Simulation summary

Task: estimate the r2SCAN+rVV10 with HSE06 band edges result for a Bi2Te2Se/In2Se3-tet van der Waals heterostructure (remark: this method failed a lab check: barrier for holes).
Answer: barrier height for holes going from In2Se3-tet to Bi2Te2Se 0.112 eV

Q: What does r2SCAN+rVV10 give for a SiO2(100) [P4_12_12]/CdSe(110) [F-43m] junction?
A: The shortest distance across the interface is 2.28 Å and the interface dipole potential step ΔV is 1.26 eV.

Q: What does r²SCAN give for the a-Al0.9Ga0.1O1.5/Si interface (remark: a learned potential made the glass; this method failed its lab check)?
A: The dielectric layer mass density is 3.172 g/cm3 and the insulator ε_∞ is 2.747.

Task: estimate the r²SCAN result for Cu1 Pt1 Si2 Y1 in I-4m2.
Answer: main component V_zz of the EFG tensor at Y 0.04 ×10²¹ V/m², main component V_zz of the EFG tensor at Pt -7.52 ×10²¹ V/m² and η of the EFG at Pt 0.00

Task: estimate the r2SCAN with HSE06 band edges result for the point defect Ba_i in Ba3 O7 Ti2 in Fmm2 (at the chemical potential limit most favorable to the defect) (remark: further charges may be stable).
Answer: energy of defect formation with the Fermi level at the gap centre 2.21 eV

Task: estimate the r²SCAN result for CaIrGa2Al2 in Pmma.
Answer: main component V_zz of the EFG tensor at Ir -1.22 ×10²¹ V/m² and η of the EFG at Ir 0.98

Task: estimate the r2SCAN+rVV10 with HSE06 band edges result for CsPbCl3(110) [Pm-3m] deposited on HoAuSn(110) [F-43m] (remark: 4f levels left out; this method missed its lab check).
Answer: barrier height for electrons going from HoAuSn to CsPbCl3 0.12 eV

Q: What does r²SCAN give for the 197Au nuclear gamma resonance (NGR) spectrum of Au1 Tc2 Zr3 in P4/mmm?
A: The Mössbauer quadrupole splitting of gold is -1.99 mm/s, the main component V_zz of the EFG tensor at Au is -18.8 ×10²¹ V/m² and the η of the EFG at Au is 0.00.

Task: estimate the r2SCAN+SOC result for α-BaCu2S2.
Answer: σ/τ (undoped, 600 K) 2e-05 ×10¹⁸ per Ω m s

Task: estimate the r2SCAN+rVV10 with HSE06 band edges result for ZrS2(0001) [P-3m1] deposited on Bi2GeTe4(0001) [R-3m] (remark: this method missed its lab check).
Answer: barrier height for electrons going from Bi2GeTe4 to ZrS2 0.02 eV

Q: What does HSE give for a vacancy of O next to interstitial H in rhombohedral LaAlO3 in R-3c (remark: the atom fills the vacancy)?
A: The total magnetic moment in charge state +1 is 0 μB.

Q: What does r2SCAN+SOC give for LaCoRu2B2 in Cmmm?
A: The magnetic anisotropy constant K is 0.071 MJ/m³ and the magneto-crystalline anisotropy energy E_MCA is 0.034 meV per magnetic atom.

Q: What does r2SCAN with HSE06 band edges give for the point defect Co_Ba in rock-salt BaO in Fm-3m (remark: further charges may be stable)?
A: The charge-state transition level (+1/−1) referenced to the VBM is 2.06 eV and the charge-state transition level (+1/−1) under the CBM is 1.26 eV.

Task: estimate the HSE06+SOC result for Ba2 Li1 Si3 in Fddd.
Answer: intrinsic Seebeck coefficient at 600 K -106 uV/K and intrinsic Seebeck coefficient at 900 K -55 uV/K

Q: What does r²SCAN give for chalcopyrite CuAlSe2?
A: The powder SHG coefficient is 1.62 pm/V, the largest second-harmonic generation d coefficient for all-parallel polarisations is 2.21 pm/V and the Miller coefficient is 0.008 pm/V.

Task: estimate the r2SCAN+rVV10 result for Rb3Ce3USe8 in R-3m.
Answer: mean Rb Bader volume 29.4 Å^3, mean Ce Bader volume 21.6 Å^3, mean U Bader volume 21.1 Å^3 and mean Se Bader volume 40.4 Å^3